Computed values

crystal; space group; system; theory; remark; result
C4 Cl3 Co1 Ge1 O4; R3, No. 146; on the lattice of C4Cl3CoO4Sn; rVV10; -; electron effective mass m* 2.55 m_0
Cl2 Cu1 H4 O2; Pmna, No. 53; at 5 GPa; r2SCAN+rVV10; -; calculated band-gap energy 1.01 eV
Mg4 S1 Te5 Zn2; P3m1, No. 156; -; r²SCAN; -; formation enthalpy -0.76 eV per atom
Ga1 Pd2 Y4 Zn1; R-3m, No. 166; on the lattice of Y4Cu2ZnGa; PET-OMat-S (machine-learned potential); -; "elastic stiffness c44 20.43 GPa; Voigt-Reuss-Hill Poisson ratio ν_VRH 0.366; longitudinal wave velocity of the polycrystalline aggregate 4.043 km/s; aggregate shear-wave velocity VS 1.858 km/s; Debye temperature from elastic constants 222.3 K"
monoclinic InNbO4; -; +0.5% uniaxial strain along [010]; GGA-PBEsol; -; "photon energy at which the absorption coefficient reaches 10 μm⁻¹ 3.704 eV; optical reflectivity at a wavelength of 589 nm 18.38 %; index of refraction n for 589 nm light 2.501; absorption index k at 589 nm 0.000; index of refraction n for 193 nm light 1.833; absorption index k at 193 nm 1.251"
Mg1 S3 Zn2; P-3m1, No. 164; -; MACE-MPA-0 (machine-learned potential); -; formation enthalpy -0.81 eV per atom
Cl4 I2 K2 Te1; I4/m, No. 87; -; r²SCAN; -; electron effective mass m* 0.72 m_0
N1 Nb1 O2 Pb1; P4/mmm, No. 123; -; GGA-PBEsol; without LO-TO splitting; top zone-centre optical mode 540 1/cm
Au7 Pd1 Pt1; P-31m, No. 162; -; LDA; -; average DOS within approximately ±0.4 eV of the Fermi level 0.412 states/eV per atom
Bi2 Co1 Fe1 O8; Cmmm, No. 65; +2.25% biaxial strain in the (100) plane, other dimensions held; HSE; -; calculated band-gap energy 0.00 eV
Ca1 O8 Sr1 Y4; F-43m, No. 216; -2.4% biaxial strain in the (001) plane; r²SCAN; -; electron effective mass m* 0.50 m_0
AuPd5Sn6; P-3m1; -; PET-OMat-S (machine-learned potential); -; volume per atom 21.2 Å³ per atom
As1 Cd1 Ga1 Se1; R3m, No. 160; -; GGA-PBEsol; -; lowest ω_opt(Γ) (< 0 if imaginary) 43.13 1/cm
Co2 Ir1 Ta1; Amm2, No. 38; -; GGA-PBEsol; -; average DOS within approximately ±0.2 eV of the Fermi level 0.776 states/eV per atom
Ag8 Cu1; C2/m, No. 12; +3% biaxial strain in the (100) plane; GGA-PBEsol; -; volume per atom 16.6 Å³ per atom
O3-NaScO2; -; +6.75% shear strain between [0001] and [1-100]; r²SCAN; -; "photon energy at which the absorption coefficient reaches 10 μm⁻¹ 5.252 eV; optical reflectivity at a wavelength of 589 nm 10.44 %; index of refraction n for 589 nm light 1.955; absorption index k at 589 nm 0.000; index of refraction n for 193 nm light 2.083; absorption index k at 193 nm 0.618"
BaIrPtO6; P312; -; OFR2; -; "average DOS within approximately ±0.2 eV of the Fermi level 0.388 states/eV per atom; spin polarization P close to the Fermi level -3.44 %; highest spin magnetic moment among all atomic sites 1.138 Bohr magnetons"
Na2TiF6; P-31m; -; GGA-PBEsol; -; bulk modulus B0 47 GPa
Br4 Fr3 K1; Cmmm, No. 65; +3% uniaxial strain along [010]; v2-sregTM; -; calculated minimum vertical band gap 3.845 eV
Cu1 P1 Pt1 Te2; Cmc21, No. 36; -; HSE; -; average DOS within approximately ±0.2 eV of the Fermi level 0.117 states/eV per atom
Ca1 Fe5; P6/mmm, No. 191; -; GGA-PBEsol; -; magnetic moment per atom 1.57 μB per atom
Ba1 Ca1 O6 Ti2; Pmm2, No. 25; on the lattice of BaSrTi2O6; HLE16; -; calculated minimum vertical band gap 2.433 eV
Fe2PtMn3Ni2; R3m; on the lattice of Fe2CoMn3Ni2; r²SCAN; -; magnetic moment per atom 2.26 μB per atom
In2 N4 Sc1 Y1; I-4m2, No. 119; -; r²SCAN; -; calculated band-gap energy 1.57 eV